Computed values

DFT (r2SCAN) run on Cd3S3TeZn (11-20) [#156], 10.3 Å film finished: ionization energy = 5.59 eV
r2SCAN+D3(BJ)-ATM run on Br2S2Zr [#12], sheet, 1 layer finished: ionization energy = 6.41 eV
HSEsol run on AuCoF6, neutral F-site vacancy (V(F)) (site 2 of 3) in a sheet, 32-atom cell (remark: doubtful) finished: ionization energy = 8.23 eV
HSE12 run on AsCrTe (100) [#29], 12.6 Å film finished: ionization energy = 5.42 eV
hybrid DFT (HSE06) run on HfSSe3Sn, sheet finished: ionization energy = 6.66 eV
r2SCAN+rVV10 run on Cl2LiO4Sb3 (110) [#38], 7.5 Å film finished: ionization energy = 6.37 eV
DFT (r2SCAN) run on Bi2O2Se [C2/c], (001) surface, 11.5 Å film finished: ionization energy = 6.26 eV [measured: Bi2O2Se (I4/mmm): ionisation energy = 5.1 eV (n-type, valence band level)]
HSE06+D3 run on Ca2Cl2S [#166], sheet, 2 layers finished: ionization energy = 7.80 eV
HSEsol run on Cl6CsI (11-20) [#166], 20.0 Å film finished: ionization energy = 7.71 eV
HSE12 run on BaSe2Te (001) [#15], 10.8 Å film finished: ionization energy = 5.53 eV
HSEsol run on Ge3S2Se2Sn (11-20) [#160], 5.9 Å film finished: ionization energy = 4.87 eV
HSE12 run on O3Sr (100) [#41], 8.8 Å film finished: ionization energy = 5.49 eV
HSE06+D3(BJ) run on RuI3 (ruthenium(III) iodide) [#162], sheet, 2 layers finished: ionization energy = 5.88 eV
hybrid DFT (HSE06) run on AuBr3K (100) [#12], 21.5 Å film finished: ionization energy = 6.14 eV
hybrid DFT (HSE06) run on IrAsTe [P21/c], (001) surface, 15.5 Å film finished: ionization energy = 5.24 eV
hybrid DFT (HSE06) run on O8SrV3 (110) [#12], 14.0 Å film finished: ionization energy = 6.50 eV
hybrid DFT (HSE06) run on Cl6PuRb2 (10-10) [#164], 6.3 Å film finished: ionization energy = 7.06 eV
hybrid DFT (HSE06) run on YAgS2 [P3m1], (11-20) surface, 10.0 Å film finished: ionization energy = 5.64 eV
rVV10 run on ScBr2I [C2/m], sheet, 1 layer finished: ionization energy = 6.78 eV
DFT (PBEsol) run on Rb4GaI5 [I4], (100) surface, 22.5 Å film finished: ionization energy = 4.94 eV
SOGGA run on HfSnPtSe6 [R3], sheet, 2 layers finished: ionization energy = 5.66 eV
hybrid DFT (HSE06) run on KMnO4 (potassium permanganate) [#62], (001) facet, 3.7 Å film finished: ionization energy = 8.51 eV
DFT (PBEsol) run on Pb2Cd2SnSe5 [R-3m], (11-20) surface, 8.4 Å film finished: ionization energy = 4.60 eV
hybrid DFT (HSE06) run on Ag2GeK2S4 (001) [#70], 15.5 Å film finished: ionization energy = 5.55 eV
TASK run on GeIn2S (110) [#122], 4.2 Å film finished: ionization energy = 5.17 eV
DFT (r2SCAN) run on Bi2Br7Rb (010) [#2], 9.1 Å film finished: ionization energy = 7.16 eV
HSE06+D3(BJ) run on PtS2 (platinum disulfide) [#186], sheet, 1 layer finished: ionization energy = 7.04 eV
PBE0@PBE run on In4S3Se, sheet (remark: doubtful) finished: ionization energy = 7.00 eV
hybrid DFT (HSE06) run on In6PSb5 (110) [#12], 7.9 Å film (remark: doubtful: this k-mesh is coarse for a metal) finished: ionization energy = 4.61 eV
GAM run on BaZnO2 [Pna21], (100) surface, 9.5 Å film finished: ionization energy = 2.73 eV
DFT (PBEsol) run on CdZn4Se4Te [I-4m2], (100) surface, 6.2 Å film finished: ionization energy = 5.30 eV
DFT (PBEsol) run on InGa4P5 [I-4m2], (100) surface, 7.8 Å film finished: ionization energy = 5.23 eV